Within r²SCAN, CeCuSn (space group P63mc) is found to have a mean Bader charge (Ce) of 1.42 e, a mean Bader charge (Cu) of -0.53 e and a mean Bader charge (Sn) of -0.89 e.
MnHf4N5 (space group I4/m) was studied in r²SCAN, where its mean Bader charge (Mn) equals 1.25 e, its mean Bader charge (Hf) equals 2.13 e and its mean Bader charge (N) equals -1.96 e.
Within r2SCAN+rVV10, AsSi3Te4Y8 (space group R-3m, No. 166) is found to have a mean Bader charge (Y) of 1.74 e, a mean Bader charge (Si) of -2.13 e, a mean Bader charge (As) of -1.91 e and a mean Bader charge (Te) of -1.40 e.
Within r²SCAN, Y2PdAu (space group Amm2) is found to have a mean Bader charge (Y) of 1.69 e, a mean Bader charge (Pd) of -1.62 e and a mean Bader charge (Au) of -1.77 e.
Within r²SCAN, CuHfSn2 (space group P4/nmm, No. 129) is found to have a mean Bader charge (Hf) of 1.40 e, a mean Bader charge (Cu) of -0.37 e and a mean Bader charge (Sn) of -0.51 e.
C32H28Cl2CuN4 (space group P-1, No. 2) was studied in r2SCAN+rVV10, where its mean Bader charge (N) equals -1.31 e, its mean Bader charge (H) equals 0.06 e, its mean Bader charge (Cu) equals 1.03 e, its mean Bader charge (C) equals 0.12 e and its mean Bader charge (Cl) equals -0.65 e.
Within r²SCAN, LaPdPt2 (space group R-3m, No. 166) is found to have a mean Bader charge (La) of 1.62 e, a mean Bader charge (Pd) of -0.29 e and a mean Bader charge (Pt) of -0.66 e.
Hg11K3 (space group Immm, No. 71) was studied in r²SCAN, where its mean Bader charge (K) equals 0.79 e and its mean Bader charge (Hg) equals -0.22 e.
Within r2SCAN+rVV10, HfNiTe2 (space group Cmce, No. 64) is found to have a mean Bader charge (Ni) of -0.36 e, a mean Bader charge (Hf) of 1.62 e and a mean Bader charge (Te) of -0.63 e.
Ca2Ga3Ru2 (space group C2/m, No. 12) was studied in r²SCAN, where its mean Bader charge (Ca) equals 1.35 e, its mean Bader charge (Ru) equals -1.14 e and its mean Bader charge (Ga) equals -0.14 e.
Y2Cu2O5 (space group Pnma) was studied in r²SCAN, where its mean Bader charge (Y) equals 2.25 e, its mean Bader charge (Cu) equals 1.04 e and its mean Bader charge (O) equals -1.32 e.
Within r²SCAN, cristobalite-type BO4P is found to have a mean Bader charge (B) of 2.47 e, a mean Bader charge (P) of 3.93 e and a mean Bader charge (O) of -1.60 e.
Within r²SCAN, AlLa2O6Rh (space group Fm-3m, No. 225) is found to have a mean Bader charge (La) of 2.16 e, a mean Bader charge (Al) of 2.60 e, a mean Bader charge (Rh) of 1.40 e and a mean Bader charge (O) of -1.39 e.
Within r²SCAN, As2MnNb6 (space group P-62m, No. 189) is found to have a mean Bader charge (Nb) of 0.67 e, a mean Bader charge (Mn) of -1.07 e and a mean Bader charge (As) of -1.47 e.
Within r²SCAN, TlNO2 (space group P3121) is found to have a mean Bader charge (Tl) of 0.82 e, a mean Bader charge (N) of 0.48 e and a mean Bader charge (O) of -0.65 e.
Within r²SCAN, B2Rh5Sc2Sn (space group P4/mbm, No. 127) is found to have a mean Bader charge (Sc) of 1.67 e, a mean Bader charge (Rh) of -0.71 e, a mean Bader charge (Sn) of 0.49 e and a mean Bader charge (B) of -0.14 e.